First-principles data

GGA-PBEsol gives the (001) surface of Mg6Ga5Al (space group Immm) (film thickness 12.8 Å) a surface energy of 0.75 J/m2.

optB88-vdW predicts that a neutral Ni-on-Sb antisite defect (NiSb) (4-fold site) in Sr2Ni4SnSb3 (space group P-4m2) (30-atom host supercell) has a density of states within about 0.4 eV of the Fermi level of 0.690 states/eV per atom.

DFT-LDA gives O at the N position (O(N)) in V3Ga2N (space group P4132) (1 in every 4 substituted) a density of states within about 0.4 eV of the Fermi level of 0.715 states/eV per atom.

HISS+SOC gives Ca2IrPtSn4 (space group Amm2) a density of states within about 0.4 eV of the Fermi level of 0.231 states/eV per atom.

HSE06 hybrid DFT gives the (0001) surface of MgNiO3 (space group R-3) (film thickness 9.0 Å) a mean distance to the nearest neighbour of 1.864 Å, a distance between the film's outermost nuclei of 6.707 Å and a shortest distance between two atoms of 1.808 Å.

sX-LDA gives a thin (11-20)-oriented layer of KIrS2 (ca. 11 Å thick, in the ordered crystal's own setting) a computed smallest direct gap of 1.197 eV.

DFT-LDA predicts that As at the N position (As(N)) in RbVN2 (space group Fd-3m) (1 in every 16 substituted) has a computed widest gap near the Fermi level of 0.208 eV and a computed gap between filled and empty levels of 0.208 eV.

GGA-PBEsol gives the (10-10) surface of FeCoSi (space group P-62m) (film thickness 20.3 Å) a mean distance to the nearest neighbour of 2.275 Å, a distance between the film's outermost nuclei of 18.78 Å and a shortest distance between two atoms of 2.213 Å.

SOGGA predicts that the (010) surface of CdGaNO (space group Pca21) (film thickness 13.8 Å) has an electron affinity of 4.18 eV.

r2SCAN meta-GGA gives a neutral W vacancy in WPt2Ni2 (space group C2/m) (30-atom cell) a density of states within about 0.4 eV of the Fermi level of 1.065 states/eV per atom.

GGA-PBEsol gives a neutral Ni monovacancy (VNi) (10-fold site) in TiNi12 (space group I4/mmm) (26-atom host supercell) a density of states within about 0.4 eV of the Fermi level of 1.607 states/eV per atom, a spin polarisation near the Fermi level of -41.99 %, a net spin moment of the cell of 9.12 μB and a largest spin moment on one atom of 0.533 μB.

HSE06+D3(BJ) predicts that a neutral S vacancy in AlPS2Se2 (space group P222) (24-atom cell, from the pure elements) (remark: doubtful: it includes the strain energy of another functional's geometry) has a formation energy of 2.32 eV.

rev-vdW-DF2 predicts that Bi substituting for Se (site 3 of 3) in MoSSe (space group P3m1) (1 in 12) (remark: doubtful: the moment doesn't fit the electron count, so bands are partly filled on this k-mesh) has a net spin moment of the cell of 0.686 μB and a largest spin moment on one atom of 0.089 μB.

PET-OMAD-S (machine-learned potential) gives W at the Nb position (WNb) in KNbO3 (space group Amm2) (1 in every 6 substituted) a substitution energy of 1.77 eV.

r2SCAN meta-GGA gives the (010) surface of K2N2Cl (space group C2/m) (film thickness 8.4 Å) a surface energy of 0.27 J/m2.

GGA-PBEsol predicts that Pb at the Al position (PbAl) in ZnGa8Al2 (space group Cmmm) (1 in every 6 substituted) (remark: doubtful: the cells may differ in a second way, such as a distortion that only some of them made, so their differences needn't come from the stated change) has a density of states within about 0.4 eV of the Fermi level of 0.362 states/eV per atom.